crystal  symmetry  system  experiment  theory  work function [eV]
Au  -  (1 1 1) facet, 12.0 Å film  work function 5.33 eV (single crystal, (111) face, recommended from several methods)  DFT-LDA  5.64
CoCu  R-3m  (11-20) surface, 7.5 Å film  -  r²SCAN  4.44
CoSi2  -  film with its surfaces parallel to the (110) planes, about 9 Å thick, with W for the outermost Si  -  GGA-PBEsol  5.10
Cu2Al3  Immm, No. 71  (0 0 1) facet, 6.9 Å film  -  DFT-LDA  4.01